Formula, Symmetry, System, Functional, Result
Ti4SnC2Se, P-6m2, "neutral Se-on-Ti antisite (site 1 of 2), 32-atom cell", r2SCAN, average outward relaxation of the first-neighbor shell around the defect 0.113 Å; maximum displacement of a host atom from its unrelaxed position 0.120 Å
orthorhombic In3Al2N2P3, Imm2, "(010) surface, t_film = 5.8 Å", HSE06, calculated Eg^dir 0.915 eV
rhombohedral MgTiN2, R-3m, "(10-10) surface, t_film = 5.2 Å", r2SCAN, work function φ 3.71 eV
tetragonal BaRuIrGe2, I-4m2, "neutral Ge vacancy defect, 25 atoms/cell", PBEsol, electronic density of states near the Fermi level (within about 0.4 eV) 0.509 states/eV per atom